Pd8Ag2Bi [C2/m] / r2SCAN / mean atoms-in-molecules (AIM) basin volume for Pd: 16.0 Å3 / mean atoms-in-molecules (AIM) basin volume for Ag: 15.5 Å3 / mean atoms-in-molecules (AIM) basin volume for Bi: 17.9 Å3
Ca3Ir4Ga4 [I-43m] / r2SCAN / mean atoms-in-molecules (AIM) basin volume for Ca: 14.7 Å3 / mean atoms-in-molecules (AIM) basin volume for Ir: 25.5 Å3 / mean atoms-in-molecules (AIM) basin volume for Ga: 18.8 Å3
LaMgRuIn3 [Pmma] / r2SCAN / mean atoms-in-molecules (AIM) basin volume for La: 24.5 Å3 / mean atoms-in-molecules (AIM) basin volume for Mg: 6.7 Å3 / mean atoms-in-molecules (AIM) basin volume for Ru: 25.5 Å3 / mean atoms-in-molecules (AIM) basin volume for In: 26.8 Å3
WMo4Si3 [I4/mcm] / r2SCAN / mean atoms-in-molecules (AIM) basin volume for W: 15.0 Å3 / mean atoms-in-molecules (AIM) basin volume for Mo: 14.5 Å3 / mean atoms-in-molecules (AIM) basin volume for Si: 13.7 Å3
ordered Cs0.5Rb0.5PbF3 [Amm2] / r2SCAN / mean atoms-in-molecules (AIM) basin volume for Cs: 36.1 Å3 / mean atoms-in-molecules (AIM) basin volume for Rb: 28.1 Å3 / mean atoms-in-molecules (AIM) basin volume for Pb: 23.4 Å3 / mean atoms-in-molecules (AIM) basin volume for F: 17.4 Å3
farringtonite-type MgCo2(PO4)2 / r2SCAN+U / mean atoms-in-molecules (AIM) basin volume for Mg: 4.8 Å3 / mean atoms-in-molecules (AIM) basin volume for Co: 11.1 Å3 / mean atoms-in-molecules (AIM) basin volume for P: 2.8 Å3 / mean atoms-in-molecules (AIM) basin volume for O: 15.6 Å3
Gd3Mg3CuGa2 [P-62m] / r2SCAN / mean atoms-in-molecules (AIM) basin volume for Gd: 21.0 Å3 / mean atoms-in-molecules (AIM) basin volume for Mg: 8.8 Å3 / mean atoms-in-molecules (AIM) basin volume for Cu: 40.2 Å3 / mean atoms-in-molecules (AIM) basin volume for Ga: 36.6 Å3
CuC10N2H6Br6 [P-1] / r2SCAN+rVV10 / mean atoms-in-molecules (AIM) basin volume for Cu: 12.3 Å3 / mean atoms-in-molecules (AIM) basin volume for C: 9.9 Å3 / mean atoms-in-molecules (AIM) basin volume for N: 11.8 Å3 / mean atoms-in-molecules (AIM) basin volume for H: 6.2 Å3 / mean atoms-in-molecules (AIM) basin volume for Br: 35.9 Å3
YAg2CuF8 [P-1] / r2SCAN+U / mean atoms-in-molecules (AIM) basin volume for Ag: 16.8 Å3 / mean atoms-in-molecules (AIM) basin volume for Y: 11.9 Å3 / mean atoms-in-molecules (AIM) basin volume for Cu: 11.0 Å3 / mean atoms-in-molecules (AIM) basin volume for F: 13.2 Å3
RbAsSe2 [C2/c] / r2SCAN+rVV10 / mean atoms-in-molecules (AIM) basin volume for Rb: 29.8 Å3 / mean atoms-in-molecules (AIM) basin volume for As: 24.7 Å3 / mean atoms-in-molecules (AIM) basin volume for Se: 38.1 Å3
BaNi2Al2 [P4/nmm] / r2SCAN / mean atoms-in-molecules (AIM) basin volume for Ba: 26.5 Å3 / mean atoms-in-molecules (AIM) basin volume for Ni: 24.8 Å3 / mean atoms-in-molecules (AIM) basin volume for Al: 12.7 Å3
CaV2O6 [P-31m] / r2SCAN / mean atoms-in-molecules (AIM) basin volume for Ca: 12.2 Å3 / mean atoms-in-molecules (AIM) basin volume for V: 6.1 Å3 / mean atoms-in-molecules (AIM) basin volume for O: 13.5 Å3
AuSbI4 [C2/c] / r2SCAN+rVV10 / mean atoms-in-molecules (AIM) basin volume for Au: 33.4 Å3 / mean atoms-in-molecules (AIM) basin volume for Sb: 23.2 Å3 / mean atoms-in-molecules (AIM) basin volume for I: 46.2 Å3
Rh2TiSb [I4/mmm] / r2SCAN / mean atoms-in-molecules (AIM) basin volume for Rh: 17.2 Å3 / mean atoms-in-molecules (AIM) basin volume for Ti: 9.6 Å3 / mean atoms-in-molecules (AIM) basin volume for Sb: 18.3 Å3
SrF3 [P2_1/m] / r2SCAN / mean atoms-in-molecules (AIM) basin volume for Sr: 15.9 Å3 / mean atoms-in-molecules (AIM) basin volume for F: 13.3 Å3
Hf4CN [Imma] / r2SCAN / mean atoms-in-molecules (AIM) basin volume for Hf: 17.2 Å3 / mean atoms-in-molecules (AIM) basin volume for C: 14.2 Å3 / mean atoms-in-molecules (AIM) basin volume for N: 12.0 Å3
Sc2Rh4Pd2B [I4/mmm] / r2SCAN / mean atoms-in-molecules (AIM) basin volume for Sc: 9.9 Å3 / mean atoms-in-molecules (AIM) basin volume for Rh: 17.4 Å3 / mean atoms-in-molecules (AIM) basin volume for Pd: 16.9 Å3 / mean atoms-in-molecules (AIM) basin volume for B: 5.8 Å3
FeClF6 [P2_1] / r2SCAN+U+rVV10 / mean atoms-in-molecules (AIM) basin volume for Fe: 7.2 Å3 / mean atoms-in-molecules (AIM) basin volume for Cl: 15.5 Å3 / mean atoms-in-molecules (AIM) basin volume for F: 14.1 Å3
RhBi4 [P4/nbm] / r2SCAN+rVV10 / mean atoms-in-molecules (AIM) basin volume for Rh: 20.2 Å3 / mean atoms-in-molecules (AIM) basin volume for Bi: 28.6 Å3
Ca2NiCoN2 [Pmmm] / r2SCAN / mean atoms-in-molecules (AIM) basin volume for Ca: 12.6 Å3 / mean atoms-in-molecules (AIM) basin volume for Ni: 17.7 Å3 / mean atoms-in-molecules (AIM) basin volume for Co: 17.9 Å3 / mean atoms-in-molecules (AIM) basin volume for N: 13.9 Å3
ordered Mg1.5Zn0.5Ga [Cmmm] / r2SCAN / mean atoms-in-molecules (AIM) basin volume for Mg: 6.6 Å3 / mean atoms-in-molecules (AIM) basin volume for Zn: 27.5 Å3 / mean atoms-in-molecules (AIM) basin volume for Ga: 30.4 Å3
Ta3Fe8Pt [R3m] / r2SCAN / mean atoms-in-molecules (AIM) basin volume for Ta: 14.5 Å3 / mean atoms-in-molecules (AIM) basin volume for Fe: 11.9 Å3 / mean atoms-in-molecules (AIM) basin volume for Pt: 19.6 Å3
Ir2CoGa [P4/mmm] / r2SCAN / mean atoms-in-molecules (AIM) basin volume for Ir: 17.3 Å3 / mean atoms-in-molecules (AIM) basin volume for Co: 9.5 Å3 / mean atoms-in-molecules (AIM) basin volume for Ga: 9.5 Å3
C16H10BrF3N2O [P-1] / r2SCAN+rVV10 / mean atoms-in-molecules (AIM) basin volume for C: 8.5 Å3 / mean atoms-in-molecules (AIM) basin volume for H: 6.1 Å3 / mean atoms-in-molecules (AIM) basin volume for O: 18.5 Å3 / mean atoms-in-molecules (AIM) basin volume for N: 21.6 Å3 / mean atoms-in-molecules (AIM) basin volume for Br: 37.0 Å3 / mean atoms-in-molecules (AIM) basin volume for F: 14.8 Å3